Simulation summary

Formula; Case; Method; Remark; Result
gas-phase reaction HfI4 + SiH3OSiOSiH3 → Hf(SiI(OSiH3)2)I3; "second reactant: a molecular model of a twofold Si, which is a silylene; surface modeled: silica"; ωB97X-D3(BJ); "the new group bends back onto the metal, which a surface may not allow; the bond is only partly broken in the product"; "r(Hf···I) in the product (cleaved bond) 2.89 Å; Hf–I Mayer bond order in the product (broken bond) 0.66; d(Hf–Si) of the new bond in the product 2.64 Å; Mayer bond order of the new Hf-Si bond in the product 0.84; d(Si–I) of the new bond in the product 2.69 Å; Mayer bond order of the new Si-I bond in the product 0.60"
amorphous gallium-zinc oxide (1:5 Ga:Zn); "Ga atom (neighbours O at 1.83, 1.84 and 1.90 Å; nearest metal Zn at 2.72 Å; 1.83 Å from the defect) with the most spin in its sphere at an O vacancy (charge +1; the missing O was bonded to 1 Ga and 3 Zn; nearest metals Ga at 1.8 Å, Zn at 2.3 Å, Zn at 2.3 Å, Zn at 2.4 Å and Zn at 3.5 Å)"; LAK on r2SCAN geometries; "not checked against measurements; a learned potential made the glass; the isotropic part lacks core polarization; this form is never the stable one in HSE06"; "a_iso for ⁶⁹Ga 1756 MHz; smallest-magnitude principal component of the ⁶⁹Ga HFC tensor 1684 MHz; ⁶⁹Ga hyperfine coupling Ayy (intermediate-magnitude principal value) 1686 MHz; ⁶⁹Ga hyperfine coupling Azz (largest-magnitude principal value) 1897 MHz"